First-principles data

Na₂S₃Zr (space group C2/m), hydrogen interstitial (Hᵢ) by the study of a defect (r²SCAN+rVV10, against HSE06's band edges) => defect's formation energy in mid-gap, under the growth that favours it 1.14 eV
CdS₄SnSr(100) slab (space group I4̄) by HSE06, with the vacuum from r²SCAN => ionisation energy by HSE06 6.96 eV, electron affinity by HSE06 4.33 eV
LaRh₃ (space group R3̄m) by DFT (r2SCAN) => magnetic moment 0.0 μB/atom
O₉Si₄Sr (space group P6̄c2) by DFT (r2SCAN) => magnetic moment 0.0 μB/atom
zeolitic SiO₂ (framework code ATS, P = 1 bar, T = 355 K), binary SF₆/N₂, feed y_SF₆ = 10%, p_des = 0.02 bar by VASP (PBE-D3) => share released 32.7 %
GePt₂(001) slab (space group Pnma) by DFT (r2SCAN) => surface energy 1.3 J/m2
CuP₃ (space group I4̄2d) by hybrid DFT (HSE06) => volume 17 Å³/atom
LaDySi (space group Pnma), (102) surface by DFT (r2SCAN) => surface energy 1.1 J/m2